Calculated properties

Compound & Symmetry & Functional & Formation energy [eV/atom] \\
\hline
In3AlAs4 & R3m & MS-PBEl & -0.3 \\
orthorhombic InGa2Sb2P & Cmc21 & PET-OMAD-S (machine-learned potential) & -0.1 \\
MoAgNi2 & I-4m2 & BEEF-vdW & 0.4 \\
hexagonal W2P3 & P63/mmc & r²SCAN+D3(BJ) & -0.2 \\
hexagonal LuAgSn & P63mc & MACE-MPA-0 (machine-learned potential) & -0.5 \\
CsAgSnCl6 & P312 & LDA & -1.2 \\
wolframite-type ScNbO4 & - & PBEsol & -3.2 \\
tetragonal YRh3P & I4mm & HSE06 & -1.1 \\